Calculated properties

LaScO<sub>3</sub>(100) (orthorhombic perovskite structure) covered by Au(111)
functional: r2SCAN+rVV10 with HSE06 band edges
Φ<sub>Bn</sub>: 3.10 eV

BeO(11−20) (wurtzite structure) covered by K(110)
functional: r2SCAN+rVV10 with HSE06 band edges
Φ<sub>Bn</sub>: 3.01 eV

HfSi contact to β-Ga<sub>2</sub>O<sub>3</sub>(100)
functional: r2SCAN with HSE06 band edges
remark: this method failed its lab check
Φ<sub>Bn</sub>: 0.05 eV
Φ<sub>Bp</sub>: 4.14 eV

α-FeSi<sub>2</sub> contact to Si(001), with interfacial Sn
functional: r2SCAN with HSE06 band edges
remark: this method failed its lab check
Φ<sub>Bn</sub>: 0.70 eV
Φ<sub>Bp</sub>: 0.42 eV

RuAl(100) contact to ZnSiAs<sub>2</sub>(100)
functional: r2SCAN+rVV10 with HSE06 band edges
remark: this method failed a lab check: a barrier's change between two metals on one substrate
Φ<sub>Bn</sub>: 0.98 eV
Φ<sub>Bp</sub>: 0.71 eV

Hf on In2AsP(001)
functional: r2SCAN with HSE06 band edges
remark: this method failed a lab check: a barrier's change between two contacts on one III–V crystal; this method failed a lab check: a barrier's change between two nitrides or other such compounds on Si or Ge
Φ<sub>Bn</sub>: -0.11 eV
Φ<sub>Bp</sub>: 0.86 eV

Cu contact to c-BN(110)
functional: r2SCAN with HSE06 band edges
remark: this method failed its lab check
Φ<sub>Bn</sub>: 2.67 eV
Φ<sub>Bp</sub>: 3.11 eV

MoSi<sub>2</sub> contact to BAs(110)
functional: r2SCAN with HSE06 band edges
remark: this method failed a lab check: a barrier's change between two contacts on one III–V crystal; this method failed a lab check: a barrier's change between two nitrides or other such compounds on Si or Ge
Φ<sub>Bn</sub>: 1.60 eV
Φ<sub>Bp</sub>: 0.16 eV

amorphous Sc<sub>0.7</sub>Ga<sub>0.3</sub>O<sub>1.5</sub>/4H-SiC insulator-semiconductor interface
functional: r2SCAN with hybrid band edges
remark: a learned potential made the glass; this method failed a lab check: barrier for electrons
conduction-band offset ΔE<sub>c</sub> (Sc<sub>0.7</sub>Ga<sub>0.3</sub>O<sub>1.5</sub> relative to 4H-SiC): 0.462 eV

Ta(100)/monolayer HfSe<sub>2</sub> junction
functional: r2SCAN+rVV10 with HSE06 band edges
remark: this method failed a lab check: a barrier's change between two contacts, against spectra
Φ<sub>Bn</sub>: 0.461 eV
Φ<sub>Bp</sub>: 0.675 eV

Hf-terminated SrHfO<sub>3</sub>(101) (orthorhombic perovskite structure) covered by Ta(110)
functional: r2SCAN+rVV10 with HSE06 band edges
Φ<sub>Bn</sub>: 1.91 eV

Zn(10-10)/monolayer PdSe<sub>2</sub> junction
functional: r2SCAN+rVV10 with HSE06 band edges
remark: this method failed a lab check: a barrier's change between two contacts, against spectra
Φ<sub>Bn</sub>: 0.802 eV
Φ<sub>Bp</sub>: 1.443 eV

NiSi2 on AlGaSb2(001)
functional: r2SCAN with HSE06 band edges
remark: this method failed a lab check: a barrier's change between two contacts on one III–V crystal; this method failed a lab check: a barrier's change between two nitrides or other such compounds on Si or Ge
Φ<sub>Bn</sub>: 0.52 eV
Φ<sub>Bp</sub>: 0.33 eV

CaMoO<sub>4</sub>(001) (scheelite structure) covered by Au(001)
functional: r2SCAN+rVV10 with HSE06 band edges
Φ<sub>Bn</sub>: 1.09 eV

amorphous Ba0.6Ta0.4O1.6 on monolayer MoSe2
functional: r2SCAN with hybrid band edges
remark: a learned potential made the glass; this method failed its lab check
conduction-band offset ΔE<sub>c</sub> (Ba<sub>0.6</sub>Ta<sub>0.4</sub>O<sub>1.6</sub> relative to MoSe<sub>2</sub>): 3.203 eV
valence-band offset ΔE<sub>v</sub> (barrier for holes): 0.907 eV

ScB<sub>2</sub> contact to 4H-SiC(000-1)
functional: r2SCAN with HSE06 band edges
remark: this method failed its lab check
Φ<sub>Bn</sub>: 0.99 eV
Φ<sub>Bp</sub>: 2.15 eV

amorphous HfO<sub>2</sub>/monolayer WS<sub>2</sub> insulator-semiconductor interface
functional: r2SCAN with hybrid band edges
remark: a learned potential made the glass; this method failed its lab check
conduction-band offset ΔE<sub>c</sub> (HfO<sub>2</sub> relative to WS<sub>2</sub>): 1.976 eV
valence-band offset ΔE<sub>v</sub> (barrier for holes): 2.167 eV

Zr-terminated CaZrO<sub>3</sub>(010) (orthorhombic perovskite structure) covered by Pt(001)
functional: r2SCAN+rVV10 with HSE06 band edges
Φ<sub>Bn</sub>: 3.00 eV

VNi<sub>3</sub> contact to AlGaAs<sub>2</sub>(110)
functional: r2SCAN with HSE06 band edges
remark: this method failed its lab check
Φ<sub>Bn</sub>: 0.77 eV
Φ<sub>Bp</sub>: 0.97 eV

IrSn contact to AlN(0001)
functional: r2SCAN with HSE06 band edges
remark: this method failed its lab check
Φ<sub>Bn</sub>: 2.82 eV
Φ<sub>Bp</sub>: 2.79 eV

Co<sub>2</sub>Si contact to Si(001), with interfacial Bi
functional: r2SCAN with HSE06 band edges
remark: this method failed its lab check
Φ<sub>Bn</sub>: 0.46 eV
Φ<sub>Bp</sub>: 0.66 eV

α-FeSi<sub>2</sub> contact to InGaAs<sub>2</sub>(001)
functional: r2SCAN with HSE06 band edges
remark: this method failed a lab check: a barrier's change between two contacts on one III–V crystal; this method failed a lab check: a barrier's change between two nitrides or other such compounds on Si or Ge
Φ<sub>Bn</sub>: -0.21 eV
Φ<sub>Bp</sub>: 0.73 eV

Ga contact to 4H-SiC(000-1)
functional: r2SCAN with HSE06 band edges
remark: this method failed its lab check
Φ<sub>Bn</sub>: 2.28 eV
Φ<sub>Bp</sub>: 0.86 eV

Ta<sub>3</sub>N<sub>5</sub>(110) (pseudobrookite structure) covered by Pt<sub>3</sub>Sn(111)
functional: r2SCAN+rVV10 with HSE06 band edges
Φ<sub>Bn</sub>: 0.85 eV

amorphous SmTaO<sub>4</sub>/GaN insulator-semiconductor interface
functional: r2SCAN with hybrid band edges
remark: a learned potential made the glass; this method failed a lab check: barrier for electrons; 4f levels left out
conduction-band offset ΔE<sub>c</sub> (SmTaO<sub>4</sub> relative to GaN): 1.673 eV

Gd<sub>5</sub>Si<sub>3</sub> contact to Si(111), with interfacial Bi
functional: r2SCAN with HSE06 band edges
remark: this method failed its lab check; 4f levels left out
Φ<sub>Bn</sub>: 0.30 eV
Φ<sub>Bp</sub>: 0.82 eV

amorphous Pr<sub>0.5</sub>Si<sub>0.5</sub>O<sub>1.07</sub>N<sub>0.46</sub>/GaN insulator-semiconductor interface
functional: r2SCAN with hybrid band edges
remark: a learned potential made the glass; this method failed a lab check: barrier for electrons; 4f levels left out
conduction-band offset ΔE<sub>c</sub> (Pr<sub>0.5</sub>Si<sub>0.5</sub>O<sub>1.07</sub>N<sub>0.46</sub> relative to GaN): 1.911 eV

NiTe<sub>2</sub>/monolayer HfSe<sub>2</sub> junction
functional: r2SCAN+rVV10 with HSE06 band edges
remark: this method failed a lab check: a barrier's change between two contacts, against spectra
Φ<sub>Bn</sub>: 0.247 eV
Φ<sub>Bp</sub>: 0.889 eV

W contact to CdS(000-1)
functional: r2SCAN with HSE06 band edges
remark: this method failed a lab check: a barrier's change between two contacts on one III–V crystal; this method failed a lab check: a barrier's change between two nitrides or other such compounds on Si or Ge
Φ<sub>Bn</sub>: 0.57 eV
Φ<sub>Bp</sub>: 1.59 eV

MgAu(100) contact to ZnSb<sub>2</sub>O<sub>6</sub>(100)
functional: r2SCAN+rVV10 with HSE06 band edges
remark: this method failed a lab check: a barrier's change between two metals on one substrate
Φ<sub>Bn</sub>: -0.09 eV
Φ<sub>Bp</sub>: 2.90 eV

Fddd TiGe2(001) on C2/c Nb2O5(100)
functional: r2SCAN+rVV10 with HSE06 band edges
remark: this method failed a lab check: a barrier's change between two metals on one substrate
Φ<sub>Bn</sub>: 0.75 eV
Φ<sub>Bp</sub>: 3.36 eV

monolayer MoSi2N4 on As(01-12)
functional: r2SCAN+rVV10 with HSE06 band edges
remark: this method failed a lab check: a barrier's change between two contacts, against spectra
Φ<sub>Bn</sub>: 0.766 eV
Φ<sub>Bp</sub>: 1.611 eV